Calculated properties

crystal & space group & system & measured & functional & remark & result \\
\hline
Ge$_{2}$Si & I$\bar{4}$m2 & -2% equibiaxial strain in (110) & - & PBE0@PBE & - & computed bandgap energy 1.33 eV \\
ZrVSiGe & Pmm2 & at 7.5 GPa & - & GGA-PBEsol & - & unit-cell parameter a 3.574 Å; lattice parameter b 7.210 Å; c lattice constant 4.731 Å; density 6.615 g/cm³; mean NN distance 2.528 Å; distance from germanium to the closest atom in its first coordination shell 2.480 Å \\
ScAlO3 & R3c & -3.6% uniaxial strain along [0001] & - & GGA-PBEsol & without LO-TO splitting & highest phonon wavenumber at q = 0 (without LO–TO splitting) 726 1/cm \\
Ba$_{6}$GeN$_{2}$Te & P$\bar{6}$m2 & -1% equibiaxial strain in (0001) & - & PET-MAD-S 1.6 (machine-learned potential) & - & strain energy 1.428 meV/atom; average in-plane normal stress (+ tensile, − compressive) -0.719 GPa \\
Zn$_{4}$CdTe$_{5}$ & I$\bar{4}$m2 & - & - & GGA-PBE & - & density 5.455 g/cm³; mean NN distance 2.699 Å; unit-cell parameter a 4.431 Å; c lattice constant 31.38 Å; average distance from the Te site to its 4 nearest neighbors 2.716 Å \\
Nb$_{3}$Te$_{4}$ & P6$_{3}$/m & -3% uniaxial strain parallel to [1$\bar{1}$00] & - & WC & - & density of states N(E) averaged over approximately E$_{F}$ ± 0.4 eV 0.452 states/eV per atom \\
SrCaCu2Sb2 & P-3m1 & +1% uniaxial strain along [0001] & - & GGA-PBE & doubtful & density of states N(E) averaged over approximately E$_{F}$ ± 0.2 eV 0.078 states/eV per atom \\
MoNbS$_{3}$Se & P3m1 & - & - & GFN1-xTB (tight binding) & without LO-TO splitting & highest phonon wavenumber at q = 0 (without LO–TO splitting) 390 1/cm \\
GeTe & - & sheet, +2% biaxial strain in its plane & - & HSE06@PBE & - & electron affinity 3.34 eV \\
Fe6Co5Ni & Pmmm & +1.6% uniaxial strain along [010] & - & GGA-PBE & - & density of states N(E) averaged over approximately E$_{F}$ ± 0.4 eV 0.843 states/eV per atom; degree of spin polarisation around E$_{F}$ -62.89 %; maximum local spin moment 2.807 Bohr magnetons; strain energy 1.065 meV/atom; uniaxial stress (+ tensile, − compressive) 1.676 GPa \\
Sn$_{3}$HfSe$_{8}$ & Cmmm & under 1 GPa & - & GGA-PBEsol & - & unit-cell parameter a 10.29 Å; lattice parameter b 11.16 Å; c lattice constant 5.171 Å; density 6.524 g/cm³; mean NN distance 2.777 Å \\
AlGaAsSb & I2$_{1}$2$_{1}$2$_{1}$ & - & - & GGA-PBEsol & - & E$_{form}$ -0.23 eV atom⁻¹ \\
InSc$_{3}$N$_{4}$ & Pm$\bar{3}$m & - & - & SevenNet-0 (machine-learned potential) & - & G$_{VRH}$ 101.6 GPa; E$_{Hill}$ 260.7 GPa; elastic stiffness c11 324.8 GPa; elastic stiffness c12 138.3 GPa; elastic stiffness c44 107.5 GPa \\
SnH$_{4}$ & Cmcm & - & - & GGA-PBEsol & - & unit-cell parameter a 4.207 Å; lattice parameter b 10.80 Å; c lattice constant 4.485 Å; density 4.001 g/cm³; mean NN distance 1.115 Å \\
InAg$_{2}$Mg & Fm$\bar{3}$m & - & - & r²SCAN & - & bulk modulus 81 GPa \\
monoclinic ordered MgS$_{0.25}$Se$_{0.25}$Te$_{0.5}$ & Cm & - & - & GGA-PBEsol & - & m$_{e}$* 0.21 mₑ \\
CdZnO2 & Cm & Cm order with 44% unlike pairs & - & GGA-PBEsol & - & V/N 13.9 A^3/atom \\
wurtzite AlN & P63mc & - & shear modulus = 128 GPa (isotropic average), Young's modulus = 308 GPa (hexagonal, ceramic), C11 = 411 GPa (wurtzite, single crystal, Brillouin scattering), C12 = 140 GPa (wurtzite, 300 K), C13 = 98.9 GPa (single crystal, ultrasonic pulse-echo) & PW91 & - & G$_{VRH}$ 121.1 GPa; E$_{Hill}$ 301.4 GPa; elastic stiffness c11 377.0 GPa; elastic stiffness c12 130.0 GPa; elastic stiffness c13 99.85 GPa \\
Nb$_{7}$TaC$_{8}$ & P2/m & +2% equibiaxial strain in (001) & - & GGA-PBEsol & - & density of states N(E) averaged over approximately E$_{F}$ ± 0.4 eV 0.367 states/eV per atom; strain energy 16.24 meV/atom; average in-plane normal stress (+ tensile, − compressive) 11.59 GPa \\
AgLi$_{2}$Ge & R$\bar{3}$m & under 1.5 GPa & - & r²SCAN & - & computed bandgap energy 0.00 eV \\
InGaS3 & C2/m & - & - & GGA-PBE & doubtful: the gap is so narrow that the bands may be inverted & hole eff. mass (directional harmonic avg.) 0.183 mₑ \\
GeSi$_{2}$ & Imma & under 6 GPa & - & PET-OMat-S (machine-learned potential) & - & lowest zone-center optical phonon frequency (negative if imaginary) 93.91 1/cm \\
AlCu$_{2}$Ir & R3m & - & - & optB88-vdW & - & E$_{form}$ -0.24 eV atom⁻¹ \\
SnGeTe$_{2}$ & Pmn2$_{1}$ & - & - & LDA & - & DOS at the Fermi level 0.031 states/eV per atom \\
NbZrPb$_{2}$O$_{6}$ & Fm$\bar{3}$m & - & - & GGA-PBEsol & - & V/N 13.7 A^3/atom \\
MnNbZr & Imma & - & - & SevenNet-0 (machine-learned potential) & doubtful: it relaxed to a cell whose proportions differ from the given one's by over 8% & bulk modulus 164 GPa \\
ZnMgO$_{2}$ & Pmn2$_{1}$ & - & - & GGA-PBE & - & lowest zone-center optical phonon frequency (negative if imaginary) 111.9 1/cm; average electronic part of the relative permittivity 3.724; direction-averaged n(0) 1.930 \\
VTlRb$_{2}$F$_{6}$ & P$\bar{1}$ & - & - & PBE+U & - & maximum local spin moment 1.890 Bohr magnetons \\
In$_{2}$CuLi & F$\bar{4}$3m & - & - & GGA-PBEsol & - & density of states N(E) averaged over approximately E$_{F}$ ± 0.2 eV 0.271 states/eV per atom \\
Cd$_{2}$SrO$_{3}$ & Cmmm & - & - & GGA-PBEsol & doubtful & density of states N(E) averaged over approximately E$_{F}$ ± 0.2 eV 0.061 states/eV per atom \\
Ta$_{2}$Te$_{5}$ & I4/mmm & - & - & MACE-MPA-0 (machine-learned potential) & - & E$_{form}$ 0.16 eV atom⁻¹ \\
NbLiNa$_{2}$O$_{4}$ & P$\bar{6}$m2 & - & - & MACE-MPA-0 (machine-learned potential) & - & V/N 12.9 A^3/atom \\